DFT results

crystal  theory  remark  activation energy from the adsorbed reactant [eV]
SiClF$_2$_ads → SiClF_ads + F_ads on silicon-terminated TiSi$_2$(111) with the C54 structure  r2SCAN+rVV10//rev-vdW-DF2  the same calculation in rev-vdW-DF2 missed its lab check  0.52